1. AlBN2 [P-4m2], temperature: 300, grain: 20, mass of: B, mass: 27.0: Boltzmann equation in r²SCAN, with B's mass set to 27 average lattice thermal conductivity at 300 K for a grain size of 20 nm (BTE, r2SCAN, atomic mass of one element modified) 18.54 W/(m K)
2. ZnBeS2 [P-4m2], temperature: 300, grain: 20, mass of: Be, mass: 65.4: Boltzmann equation in r²SCAN, with Be's mass set to 65.4 average lattice thermal conductivity at 300 K for a grain size of 20 nm (BTE, r2SCAN, atomic mass of one element modified) 4.37 W/(m K)
3. chalcopyrite BeSiN2 [I-42d], temperature: 300, grain: 20, mass of: Be, mass: 28.1: Boltzmann equation in r²SCAN, with Be's mass set to 28.1 average lattice thermal conductivity at 300 K for a grain size of 20 nm (BTE, r2SCAN, atomic mass of one element modified) 18.18 W/(m K)